Simulation summary

Formula; Symmetry; System; Method; Remark; Result
zinc-blende SiGe; F-43m; interstitial Ge, an ordered alloy, net spin 1 μB at charge +1 and 0 μB at charge 0, in a metastable form at charge +1; HSE06; "one charge is never the lowest (negative U); the same atoms are lower as another defect"; "configuration-coordinate difference ΔQ between the q = +1 and q = 0 equilibrium geometries 4.99 amu^½ Å; maximum atomic displacement between charge states +1 and 0 0.65 angstrom"
InGaZnO4; P2/m; vacancy of Zn next to interstitial H, Ga and Zn ordered in rows, charge -1, Cs symmetry, local vibrational mode: the 2nd highest of 3, a bend or wag of H across its bond to O; r2SCAN; -; Δω_harm (¹⁶O → ¹⁸O at an O site 0.98 Å from the defect H) -3.3 cm⁻¹
an isolated pair of neutral Ge and Ir atoms; -; lowest electronic state found, relative to the separate atoms; scalar-relativistic ωB97M-V; not checked against measurements; "interatomic potential energy U(r) at r = 0.35 Å 8488.8 eV; interatomic potential energy U(r) at r = 0.4 Å 5791.5 eV; interatomic potential energy U(r) at r = 0.45 Å 4083.1 eV; interatomic potential energy U(r) at r = 0.5 Å 2929.9 eV; interatomic potential energy U(r) at r = 0.6 Å 1531.2 eV; interatomic potential energy U(r) at r = 0.7 Å 844.4 eV"
HfO2; P42/nmc; Pb on Hf's site; DD-RSH-CAM; this charge state isn't settled; "shortest Pb–O separation, defect charge +2 2.04 angstrom; distance of the Pb atom from the lattice site, charge +2 0.27 angstrom; shortest Pb–O separation, defect charge 0 2.08 angstrom; distance of the Pb atom from the lattice site, charge 0 0.00 angstrom; shortest Pb–O separation, defect charge -2 2.41 angstrom; distance of the Pb atom from the lattice site, charge -2 0.00 angstrom"
third transition state in the aqueous cleavage of the Si-O bond of SiF3-OGe(OH)3 (a cluster model of SiGe's oxide) by HF2⁻; -; "3 further explicit waters, etchant at 1 mol/L, associative path; at this point: Si-O breaks"; ωB97M-V/SMD//B3LYP-D4; -; "Wiberg bond index of the Si–O bond to the leaving group 0.04; IAO partial charge of the central Si 2.08 e; intrinsic atomic orbital (IAO) charge of the departing oxygen -0.88 e"
W single atom + V_S(top) + V_S(bottom), same column, in free-standing 1H-NbS2 monolayer; -; -; rev-vdW-DF2; the same calculation in r2SCAN+rVV10 missed its lab check; "binding strength at the deepest site, measured from the isolated atom (positive if bound) 7.20 eV; ΔETS for atom permeation, referenced to the gas-phase atom -5.05 eV; energy relative to bulk W at its deepest site 1.54 eV; ΔETS for passing through the sheet (ref. bulk W) 3.69 eV; energy at the most stable site relative to an adatom on the pristine sheet 0.19 eV; energy change from an adatom on the pristine sheet to the transition state for crossing the sheet 2.34 eV"
a-Ta2O5 (4.7 OH nm⁻²) with adsorbed Mo(CO)5 formed from Mo(CO)6 by release of CO; -; H2 adsorbed, supercell area 1.27 nm², p_gas = 10 Pa; transition-state theory on HSE06-D3(BJ)//r2SCAN+rVV10; "not checked against measurements; one patch of a glass that a learned potential made; the slab has a lower form"; log10 of the equilibrium site occupancy (fraction of sites) by the intact molecule at 250 °C, neglecting reactions -7.0
amorphous SiO2 bearing 4.1 OH groups per square nanometer; -; "C atom (in C2H5S; bonded to 2 H, C and S) of the adsorbed product of the step OH* + EtSH → SEt* + H2O, adsorption density 0.69 nm⁻²"; PBEsol ΔSCF on r2SCAN+rVV10 geometries; "its lab check passed, but had no case like this; one small patch, and a learned potential made the glass; the surface is metastable, as it has a lower form; the product may have lower forms"; C 1s core ionization energy (relative to the vacuum level of the surface with no adsorbate, calibrated using one experimental peak) 291.16 eV